Computed values

Formula; Symmetry; Case; Theory; Work function [eV]
tetragonal MgSc2Sn2(100) surface; No. 127; 3.7 Å slab; LDA; 3.91
neodymium monotelluride; -; (001) surface slab, roughly 10 angstroms thick; PBEsol; 2.89
BaMg; -; (101) film, about 12 Å thick, with La for the outermost Ba; PBEsol; 3.27
HfTiGe; I4/mmm; (001) surface, 14.7 Å film; LDA; 3.65